trigonal Mn1 Ni1 Pd1 Se6 [P312] by rev-vdW-DF2 (remark: not the ground state) => cell volume per atom 19.3 Å³ per atom
LaAuSn [P63mc] by PBEsol (remark: doubtful: the average over energy may be far from the value at the Fermi level itself, and can even change the other way) => mean density of states in a window of roughly ±0.2 eV centred on EF 0.217 states/eV per atom
IrZn6 [Fm-3m] by AM05 => cell volume per atom 14.8 Å³ per atom
Li4Ag4SeS3 [Cm] by r2SCAN => harmonic mean of the directional hole effective masses 0.399 m_e, maximum zone-centre vibrational frequency of the computational cell 413.1 1/cm, ΔH_mix relative to LiAgS (Pmn21) and LiAgSe (Pmn21) 1.822 meV atom⁻¹